Calculated properties

A-La2O3, carbon replacing oxygen, M_tot = 1 μ_B at q = +1, M_tot = 2 μ_B at q = 0, metastable state at q = 0
functional: HISS
remark: one charge is never the lowest (negative U); such values missed their lab check
vertical photoionisation energy for electron release from charge state 0: 2.12 eV

cubic diamond (C), substitutional chromium, lowest formation energy configuration for each q
functional: DD-r2SCAN
one third of the trace of the isotropic elastic dipole tensor, Tr(P)/3, in the 0 charge state (positive if the defect expands the lattice): 29.0 eV

monoclinic HfO2(-111), OH-terminated with 2.3 terminal and 2.3 bridging groups per nm², to which 0.8 HCl per nm² were added, recoil ejection of HfCl from the surface, HfCl with 6 Hf-O bonds to the surface given a translational kick straight out along the normal, its Hf starting 2.41 Å under the highest atom, in a 1.31 nm² cell at 0 K
functional: r2SCAN molecular dynamics
remark: not checked against measurements
estimated residual outward kinetic energy of HfClO(OH) after escape, for a recoil energy of 21.68 eV: 4.51 eV
estimated residual outward kinetic energy of HfClO(OH) after escape, for a recoil energy of 30.33 eV: 9.46 eV

a-In–Ga–Zn–O with cation ratio In:Ga:Zn = 5:1:3, O atom (bonded to 1 In, 1 Ga and 2 Zn; 4.00 Å from the defect) at interstitial H (charge -1; as a hydroxyl; nearest metals In at 2.5 Å, In at 2.6 Å, In at 2.6 Å, Ga at 2.7 Å and Zn at 3.0 Å)
functional: HSE06 on r2SCAN geometries
remark: such values missed their lab check; a learned potential made the glass; it may ionize in a larger cell; metals trap two of the electrons, and in HSE06 such forms are almost never as stable as charge +1
C_Q (e²qQ/h) of ¹⁷O: -2.88 MHz

CO2 adsorbed on Si(100)-(2×1), with one F on each dimer atom, coverage 0.85 per nm², intact
functional: HSE06-D3//r2SCAN+rVV10
remark: not checked against measurements; at best metastable, as a reacted form is lower in r2SCAN+rVV10
adsorption energy (negative if bound): -0.33 eV

antipolar o-Hf0.5Zr0.5O2 (Pbca) doped with 6.25 cat.% La and with H on 3.12% of the anion sites, no applied stress, one SQS realization with cell contents Hf15Zr15La2O62H2
functional: r²SCAN
remark: not checked against measurements
shortest edge length of the pseudo-cubic unit cell: 5.059 Å
intermediate edge length of the pseudocubic cell: 5.117 Å
longest edge of the pseudocubic cell: 5.273 Å

wurtzite AlN, scandium–beryllium defect pair (Sc_Al–Be_Al), charge +1, spin 1, about C1 symmetry, nucleus: Be with 3 N at 1.67 to 1.71 Å, part of the defect, 2.57 Å from the atom with the most spin
functional: PBEsol on HSE06 geometries
remark: not a gapped ground state in this method
isotropic part of the beryllium-9 hyperfine coupling tensor: 1.36 MHz
dipolar hyperfine coupling constant T of ⁹Be (A∥ = a_iso + 2T): -0.17 MHz
e²qQ/h (⁹Be): 1.86 MHz
atomic spin population (Voronoi partitioning): 0.010 electrons

rock salt Al0.75Sc0.25N with C on 2.08% of the anion sites and O on 2.08% of the anion sites, stress-free, one quasi-random Al36Sc12CN46O cell
functional: HSE06 on r2SCAN+rVV10 geometries
remark: this method missed its lab check
computed bandgap energy (counting any defect levels): 2.86 eV

bare WC(0001), ending in W, ordered monolayer of the phosphonic acid C6H7O3P (R-PO(OH)2 → RPO3H* + ½ H2, R = phenyl), 3.42 molecules per nm², 1 per cell
functional: optB88-vdW on rev-vdW-DF2 geometries
remark: not checked against measurements; noisy by about 0.05 eV
work function of the bare surface: 5.07 eV

wurtzite InN, tantalum replacing indium, q = +2
functional: HSE
remark: from a small supercell, whose images affect the defect strongly
nearest-neighbor Ta–N distance (4 N atoms): 1.97 Å
Ta–N bond-stretching force constant (4 nearest N neighbours): 15.7 eV/Å²

GaSb (110) surface, otherwise clean, reaction CH3* + H* → CH4(g) (recombinative desorption) at two bonded surface atoms (Ga-CH3 and Sb-H), surface cell area 1.58 nm²
functional: HSE06-D3(BJ)//r2SCAN+rVV10
remark: not checked against measurements
E_rxn to fully separated products: -0.28 eV
reaction energy, final state = products on the surface before desorption: -0.51 eV
desorption energy of the gaseous product: 0.23 eV

bare monoclinic ZrO2(-111), N atom (in C4H12HfN2; bonded to 2 C and Hf, and to Zr of the surface; one of 2 alike) of the adsorbed product of the step Hf(NMe2)3* → Hf(NMe2)2* + NMe2* (earlier: Hf(NMe2)4 dissociates at its bond to NMe2), coverage 0.75 per nm²
functional: r2SCAN+rVV10
remark: the product may have lower forms
shortest N-C bond distance: 1.45 Å
longest N-C bond distance: 1.47 Å
N–Hf bond length: 2.11 Å
adsorbate–surface N–Zr bond length: 2.73 Å
perpendicular height above the outermost heavy atom of the adsorbate-free substrate: 1.5 Å

4H-CSi, oxygen–sulfur defect pair (O_i–S_C), 4H polytype, charge +1, spin 1/2, on the quasi-cubic site of C, about C1 symmetry, nucleus: C with 4 Si at 1.87 to 1.89 Å, 2.75 Å from the atom with the most spin
functional: DD-PBE0 on HSE06 geometries
remark: this charge is never the stable one
carbon-13 contact hyperfine coupling: 22.3 MHz
dipolar part of the ¹³C hyperfine interaction, (A∥ − A_iso)/2: 4.57 MHz
atomic spin population (Voronoi partitioning): 0.043 electrons

SiO2 layer on the 4H-SiC(11-20) surface, O atom (bonded to 2 Si at 1.61 to 1.62 Å with an angle of 116°; 4.1 Å from the defect's centre; 1.4 Å into the amorphous SiO2 from the interface) at Si on C's site (charge 0; 2.0 Å into the 4H-SiC from the interface) in a stack
functional: HSE06 ΔSCF
remark: atoms' shifts narrowly missed their lab check; one small model of the interface
O 1s CLS vs. the same atom with the defect absent: -0.29 eV

vacant Ge site near the boundary between HfO2 and a Ge(001) substrate, in Ge, 3.2 Å from interface 1 (upper Ge(001) face in contact with HfO2), site coordinated by 4 Ge
functional: HISS
remark: one site in one model; one charge is only metastable; includes a wider rearrangement of the stack; an unsure charge correction; the same calculation in HSE06 missed its lab check
ε(+1/0) − E_VBM, Ge: 1.28 eV

bilayer of GaSe-type Ga2SeTe (Se-Ga-Ga-Te from the bottom) on ZrSe2 in AbC AccA stacking, site order bottom to top, uppercase = anion, coherently strained layers
functional: rev-vdW-DF2 with spin-orbit coupling
remark: not checked against measurements; rough, as the gap is nearly or fully closed
zone-center VBM energy with the top-side vacuum level set to zero: -4.666 eV
wavefunction weight on layer 1 from the bottom at the valence band edge E_v: 0.00 %
wavefunction weight on layer 2 from the bottom at the valence band edge E_v: 100 %
conduction band edge at M with respect to the vacuum level above the slab: -4.679 eV
layer-projected weight of the conduction band minimum (CBM) on layer 1 from the bottom: 99 %
layer-projected weight of the conduction band minimum (CBM) on layer 2 from the bottom: 1 %

perovskite PbTiO3, (111) film at 0% biaxial strain, space group Cm, pseudocubic axes a ≤ b ≤ c
functional: r2SCAN+rVV10
remark: not checked against measurements; the cell is polar, so this may be a frozen ferroelectric's response
ionic polarisation (point-charge model, formal valences): 49.5 μC/cm2

InP (F-43m), Fe on In's site at the P core of the 90° Shockley partial, Burgers vector 1/6⟨112⟩, line along ⟨110⟩, glide plane (111), core structure: glide set, with the double-period reconstruction, one defect per 16.7 Å of line
functional: HSE06 on r2SCAN geometries
remark: the same calculation in r2SCAN missed its lab check in Si; includes the potential of a charged line, which depends on the cell
segregation energy to the dislocation for charge state -1, sign chosen so that positive means attraction: 0.56 eV

amorphous Ga-Zn oxide (Ga:Zn = 2:1), Ga atom (bonded to 4 O at 1.80 to 1.88 Å), defect-free, quenched sample 7
functional: r²SCAN
remark: such values missed their lab check; a learned potential made the glass
⁷¹Ga quadrupole coupling constant (C_Q): -9.7 MHz
η (EFG): 0.71

single scandium solute atom on a substitutional site 3.9 Å below the (100) surface of palladium
functional: r2SCAN+rVV10 on rescaled rev-vdW-DF2 geometries
remark: the same calculation in rev-vdW-DF2 missed its lab check on pure metals
Sc-for-Pd substitution energy vs. solid scandium and palladium: -3.88 eV

the gas-phase dissociative ionization e⁻ + BH(iPr)2 → BH(iPr) + iPr⁺ + 2 e⁻
functional: B2GP-PLYP-D3(BJ)//ωB97X-D3(BJ)
remark: not checked against measurements
minimum energy thermochemically required for the reaction at 0 K: 11.39 eV

protolysis reaction NbBr5(g) + CH3CH(CH3)OH(g) → Nb(CH3CH(CH3)O)Br4(g) + HBr(g)
functional: ωB97M-V//ωB97X-D3(BJ)
κ_Eckart (highest TS, 100 °C): 1
κ_Eckart (highest TS, 200 °C): 1
κ_Eckart (highest TS, 300 °C): 1
κ_Eckart (highest TS, 400 °C): 1

amorphous Si3N4 with 4.3 NH2 and 4.3 NH per nm², band of the rock of CH3 bonded to N (the 2nd highest in wavenumber of 4 such; one mode per cell) at the reacting site after the step N-H* + Hf(NMe2)4 → N-Hf(NMe2)3* + HNMe2, 1.2 nm² cell
functional: rev-vdW-DF2
remark: not checked against measurements; one small patch, and a learned potential made the glass; the product may have lower forms
IR intensity per cell with the field normal to the surface: 0.4 km/mol

near-interface Si DB (back bonds to 2 Si + 1 O) in HfO2/SiO2/Si(001) model 2, 0.5 Å into the Si from interface 1, the upper (001) face of Si against SiO2, total charge -1, reaction: Si-H + H in a bond of the channel → bare Si + H2
functional: r2SCAN + transition-state theory with a kT/h prefactor
remark: one path at one site in one model; the bonds that change differ from those named; an end point may not be fully relaxed; the products have a lower arrangement; the same calculation in HSE06 missed its lab check
log10 k_−1 (k_−1 in s⁻¹, reverse step, ZPE-corrected) at 125 °C: 1.4
log10 k_−1 (k_−1 in s⁻¹, reverse step, ZPE-corrected) at 400 °C: 6.3

C on O's site near the interface of amorphous Al2O3 on β-Ga2O3(-201), β-Ga2O3, d = 0.8 Å from interface 1
functional: HISS
remark: one site in one model; the same calculation in HSE06 missed its lab check
E(0/-1) − E_V(β-Ga2O3): 4.35 eV

rutile O2Ti (P4_2/mnm), gold replacing titanium, magnetic moment 1 μB in charge state 0 and 0 μB in charge state -1, metastable configuration in charge states 0 and -1
functional: HSE
remark: one charge is never the lowest (negative U); depends on the cell's size; a lower state was found; such values missed their lab check
FWHM at 0 K of the luminescence from electron capture by a centre of charge 0: 0.49 eV

fluorinated (-111) facet of m-ZrO2 carrying 18.0 F per square nanometre, reaction Zr(acnac)3* + F* → Zr vacancy + ZrF(acnac)3(g) (acnac = 4-iminopent-2-en-2-olate) at a top Zr atom (originally bonded to 6 F; already out on the surface, 6.4 Å from its lattice site), 1.33 nm² cell of a rebuilt version of the surface
functional: ωB97M-V//r2SCAN+rVV10
remark: not checked against measurements; crowded by its periodic images; includes a rearrangement of the surface; the last uptake includes an O atom's return to its site; the surface has many rebuilt forms, and lower ones may exist; the surface is metastable, as it has a lower form
energy change on desorption of the etch product: 4.17 eV

TiCpCl3 adsorbed on Si/Ti-terminated C54-TiSi2(131) (axes a < b < c)
functional: detailed balance with unit sticking on optB88-vdW//rev-vdW-DF2
remark: the same calculation in rev-vdW-DF2 missed its lab check on binding energies; some starts fell apart, so it may be short-lived
log10 k_des(200 °C) in s⁻¹: -11.6
log10 k_des(300 °C) in s⁻¹: -6.5
log10 k_des(400 °C) in s⁻¹: -2.9

atomic B on B-precovered Ir(211) (3.7 B/nm²), 1.09 nm² surface supercell
functional: RPBE//rev-vdW-DF2
remark: the same calculation in rev-vdW-DF2 missed its lab check on clean surfaces
formation energy relative to BH3(g) and H2(g): -0.87 eV
adsorption energy penalty vs. the clean surface (positive = weaker binding): 1.06 eV

regular Si–Si bond carrying 2 additional F atoms, near the SiO2/Si-strained Si0.75Ge0.25(001) interface, distance from interface 1 into the Si0.75Ge0.25: 1.6 Å
functional: HISS
remark: one site in one model; its depth differs with its charge; not checked against measurements
E_b relative to 2 free F atoms (positive if bound), at fixed charge q = 0: 9.47 eV
binding energy relative to 2 atomic F (positive if bound), E_F = 0 at the Si0.75Ge0.25 VBM: 9.47 eV
E_b relative to 2 isolated F atoms (E_b > 0 if bound), E_F at midgap of Si0.75Ge0.25: 9.47 eV
energy to remove 2 F atoms to the free-atom limit, Fermi level at the bottom of the Si0.75Ge0.25 conduction band: 9.47 eV

amorphous InGaO_x (In/Ga = 1/2), O atom (bonded to 2 In and 1 Ga; to 3 In and 1 Ga without the defect; 2.79 Å from the defect) at an O vacancy (charge +2; the missing O was bonded to 2 In and 1 Ga; nearest metals In at 2.1 Å, Ga at 2.2 Å, In at 2.5 Å, In at 2.9 Å and In at 3.1 Å)
functional: r²SCAN
remark: not checked against measurements; a learned potential made the glass; includes a lasting rearrangement of the glass; without the cell's charged background, about 0.2 eV higher per unit of positive charge; with the core hole its sign may differ
O 1s binding energy shift in the initial-state approximation, relative to the O mean in the pristine film: 0.04 eV
O 1s binding energy shift in the initial-state approximation, relative to the same atom without the defect: -0.15 eV

thermal ALD of Cu on Cu(111) from [Cu(iPr-amd)]2, then O3, then H2, doses: 10 Pa for 2 s then 100 Pa for 10 s then 100 Pa for 10 s, with 5 s purges, iPr-amd: N,N'-diisopropylacetamidinate
functional: a mean-field microkinetic model on r2SCAN+rVV10//rev-vdW-DF2 (worse than guessing on published processes)
remark: this model missed its lab check; the precursor already loosens a ligand as it lands; the model has no sink for the precursor's carbon, so any that stays limits growth; saturation is unsure, as dense layers rebuild the surface; unlimited, CVD-like growth from an endless supply of gas, with solid C favoured
net Cu GPC at 300 °C: 110000 atoms/nm²
net Cu GPC at 400 °C: 200000 atoms/nm²